Simulation summary

At the B2GP-PLYP-D3(BJ)//ωB97X-D3(BJ) level, the gas-phase dissociative electron attachment e⁻ + tBuCOOH → (CH3)3CCO2 + H⁻ (parent molecule: pivalic acid) (remark: not checked against measurements) shows a thermochemical threshold energy at 0 K of 4.01 eV.

According to r2SCAN+rVV10, La-doped polar orthorhombic ZrO$_2$ (Pca2₁) with La on 12.5% of cation sites and charge-compensating vacancies on 3.12% of O sites (stress-free, one quasi-random Zr28La4O62 cell) (remark: the polar phase is strongly distorted) has a mean Born effective charge of La of 4.25 e, a mean Born effective charge of Zr of 5.34 e and a mean Born effective charge of O of -2.69 e.

According to HSE06 at r2SCAN's lattice, a complex of a B dopant on a Si site and a Hf dopant on a Si site in β-Si$_3$N$_4$ (space group No. 176) (charge 0, C1 but nearly Cs symmetry, local vibrational mode: the 3rd highest of 3, mostly of atoms other than the defect's B, in a phonon gap) (remark: its lab check passed, but had no case like this; may lie within the host's longitudinal optical band) has a harmonic wavenumber of 760 cm-1.

At the DFT (r2SCAN) level, low-density amorphous InGaZnO$_4$ (5.24 g/cm³) with an O vacancy (mean over O sites bonded to 2 In + 1 Ga) (remark: a learned potential made the glass; not checked against measurements) shows an energy relative to the average O site (charge +2) of 0.13 eV.

According to scalar-relativistic ωB97M-V, the Sc + Ru system (two neutral atoms in free space) (lowest electronic state found, relative to the separate atoms) (remark: not checked against measurements) has an interaction energy (0.6 Å apart) of 908.2 eV, an interaction energy (0.7 Å apart) of 525.7 eV, an interaction energy (0.8 Å apart) of 298.8 eV, an interaction energy (0.9 Å apart) of 172.9 eV, an interaction energy (1 Å apart) of 101.7 eV and an interaction energy (1.1 Å apart) of 59.82 eV.

According to ωB97M-V//r2SCAN+rVV10 with a CCSD(T) cluster correction, the etch step (*O)Si(OH)3 + H2O(g) → *OH + Si(OH)4(g) (H2O breaking the last Si-O back bond, with a neighbouring group of the surface as the proton's relay; once the site has reacted with 1 H2O) on amorphous SiO2 with 4.1 OH per nm² (at a site where one Si atom starts bonded to O at 1.61, O at 1.62, O at 1.63, O at 1.64 Å, 1.45 nm² cell) (remark: not checked against measurements; one patch of a glass that a learned potential made; one site of one small amorphous model; the surface is metastable, as it has a lower form) has an adsorption energy before reaction (negative if bound) of -0.58 eV, a reaction energy (from the separated reactants to the separated products) of 0.78 eV, a reaction energy (from the separated reactants to the adsorbed products, before desorption) of -0.47 eV and a desorption energy of the gaseous product of 1.25 eV.

According to r2SCAN+rVV10, H2O2 adsorbed on hydroxylated anatase TiO2(001), with 4.7 terminal OH per nm² (coverage 0.78 per nm², intact) (remark: the real surface's reconstruction is left out) has a net Bader charge on the adsorbate of 0.03 e and a vacuum level shift on adsorption of -0.07 eV.

According to ωB97M-V without VV10//ωB97X-D3(BJ), gaseous AlH (name: aluminium monohydride) (remark: not checked against measurements) has a mean static electronic polarizability of 6.85 Å³.

According to r2SCAN + defect scattering theory, In on Mo's site in Mo (space group Im-3m) has a residual resistivity in the dilute limit of 6.37 μΩ cm per at.%.

According to HSE06//r2SCAN+rVV10, hydroxyl-terminated monoclinic-phase ZrO$_2$($\bar{1}$11) carrying 4.5 bridging OH groups per nm², after 3.0 OH groups per nm² were each replaced by one Br (1.33 nm² cell) has a highest occupied level of the slab (relative to vacuum) of -7.41 eV and a lowest unoccupied level of the slab (relative to vacuum) of -2.99 eV.

According to rev-vdW-DF2//r2SCAN+rVV10, the reaction N (adatom) + Si (top layer) → N (top layer) + Si (adatom) (an adatom's exchange into the top layer) on clean Si(001)-2×1, strained by +1.5% in its plane (2.44 nm² cell) (remark: not checked against measurements; its electronic state is in doubt) has an activation barrier of 1.09 eV and a reverse barrier (from an intermediate) of 0.67 eV.

At the DFT (r2SCAN) level, V_O + N near the interface of a-Al$_2$O$_3$ on a-InGaZn$_4$O$_7$ (5.2 Å into the amorphous Al2O3 from interface 1) (remark: one site in one model; a metastable level in HSE06; the same calculation in HSE06 missed its lab check) shows a transition level above valence band of amorphous InGaZn4O7 (+1/0) of 1.06 eV and a transition level above valence band of amorphous InGaZn4O7 (0/-1) of 1.26 eV.

At the ωB97M-V//ωB97X-D3(BJ) level, gaseous NH2Cl (name: chloroamine) (remark: not checked against measurements) shows an adiabatic ionization energy of 9.52 eV, an adiabatic electron affinity (the anion is in loosely held pieces) of 1.43 eV and an anion vertical detachment energy (the anion is in loosely held pieces) of 4.08 eV.

At the r2SCAN-D4//ωB97X-D3(BJ) level, the gas-phase abstraction Al(CH3CH(CH3)O)(CH3)2 + CH3 → Al(CH3CH(CH2)O)(CH3)2 + CH4 (remark: the same calculation in ωB97M-V missed its lab check on activation energies) shows an activation enthalpy at 298 K (from separated reactants, doublet path) of 36.4 kJ/mol.

At the rev-vdW-DF2//r2SCAN+rVV10 level, the reaction O-H* + HfCl4 → O-HfCl3* + HCl at a full inhibitor layer of butanethiol (bound by BuSH + OH* → C4H9S* + H2O; 3.3 per nm²), less one molecule per cell, on amorphous HfO2 with 6.7 OH per nm² (1.19 nm² cell) (remark: not checked against measurements; an unconfirmed saddle; one patch of a glass that a learned potential made) shows a transition-state energy (relative to the separated reactants) of -0.70 eV, an activation barrier (from the adsorbed state) of 0.80 eV and a shift of the transition-state energy by the inhibitor (inhibited less uninhibited surface, each at its best site) of 0.61 eV.

According to DFT (r2SCAN), diffusion of interstitial Pt in 4H-SiC (path: the lowest for long-range travel within one plane, charge +2) (remark: a rival form or path lies close; not checked against measurements) has a migration barrier at a hydrostatic volume change of -1.5% of 1.996 eV, a migration barrier at a hydrostatic volume change of +1.5% of 2.003 eV, a migration barrier at -2% biaxial strain in the (001) plane of 1.800 eV, a migration barrier at +2% biaxial strain in the (001) plane of 2.114 eV, a migration barrier at -1% strain under uniaxial stress along [100] in the most favourable orientation of 1.971 eV and a migration barrier at +1% strain under uniaxial stress along [100] in the most favourable orientation of 2.028 eV.